DFT results

Q: What does r2SCAN give for a Sn substitutional on Al (site 2 of 4) in ordered AlAs0.875Sb0.125 (C2) (1 out of 16)?
A: The substitutional energy is 2.0 eV.

Task: estimate the PET-MAD-S 1.6 (machine-learned potential) result for Sb substituting for Te (5-fold site) in Cu5ZnS4Te2 (P3m1) (1 in 6).
Answer: substitutional energy 0.4 eV

Q: What does r2SCAN+D3(BJ) give for a Sb substitutional on In (6-fold site) in In2GaSeS3 (P3m1) (1 out of 8)?
A: The substitutional energy is 1.6 eV.

Q: What does MACE-MPA-0 (machine-learned potential) give for O substituting for N (site 1 of 2) in Hf5C2N3 (C2/m) (1 in 9)?
A: The substitutional energy is -1.5 eV.

Q: What does PBEsol give for a Cd substitutional on In in ordered Sc0.75In0.25N (Pmmm) (1 out of 4) (remark: doubtful: it includes the strain energy of another functional's geometry)?
A: The substitutional energy is 1.5 eV.

Task: estimate the PBEsol result for an Al substitutional on Ni in L10 CuNi (1 out of 16).
Answer: substitutional energy -1.6 eV

Task: estimate the rev-vdW-DF2 result for a Ti substitutional on Hf in HfZr2S6 (P-3m1) (1 out of 4).
Answer: substitutional energy 1.0 eV

Task: estimate the PBE result for a Fe substitutional on Mn in MnO2 (P42nm) (1 out of 12).
Answer: substitutional energy 1.5 eV

Q: What does BLYP give for a Pd substitutional on Co in fluorite-type CoSi2 (Fm-3m) (1 out of 8) (remark: doubtful: it includes the strain energy of another functional's geometry)?
A: The substitutional energy is 0.8 eV.

Q: What does r2SCAN give for an In substitutional on Sn in vacancy-ordered double perovskite Rb2SnBr6 (1 out of 4)?
A: The substitutional energy is 0.8 eV.

Task: estimate the rev-vdW-DF2 result for a Sb substitutional on Se (next to 3 Mo) in WMoSe2Te2 (P3m1) (1 out of 8).
Answer: substitutional energy 1.8 eV

Task: estimate the PBEsol result for a Mo substitutional on Nb in KNaTaNbO6 (F-43m) (1 out of 4) (remark: doubtful).
Answer: substitutional energy 2.7 eV

Q: What does PET-OMAD-S (machine-learned potential) give for an Al substitutional on Mg (site 2 of 2) in Mg2Zn5O7 (R3m) (1 out of 6)?
A: The substitutional energy is -0.4 eV.

Task: estimate the PBEsol result for In substituting for Hg (site 1 of 2) in HgZnS2 (P3m1) (1 in 8).
Answer: substitutional energy -0.4 eV

Task: estimate the r2SCAN result for a Sn substitutional on Al in CoAgAl2 (P4/mmm) (1 out of 16).
Answer: substitutional energy 1.5 eV

Q: What does RPBE give for Bi substituting for Sb in In3P2Sb (P3m1) (1 in 4) (remark: doubtful: it includes the strain energy of another functional's geometry)?
A: The substitutional energy is 0.5 eV.